Simulation summary

Formula  Space group  Theory  Result  lab value
MnF2  Pnma  r²SCAN+U  crystal density 4.34 g/cc; formation energy ΔEcp relative to the most competing phases 14 meV/atom  MnF2 (rutile, P42/mnm): density = 3.926 g/cm³ (293 K, bulk density)
CrMoBr6  P42/m  r²SCAN+U+rVV10  volume 29.6 Å³/atom  -